DFT results

KMg2Zn2P3 (R-3m, no. 166) was studied in GGA-PBEsol, where its density equals 3.06 g/cm³. Na2PtP (Cmcm, no. 63) was studied in r²SCAN+rVV10, where its energy of formation equals -0.57 eV/atom.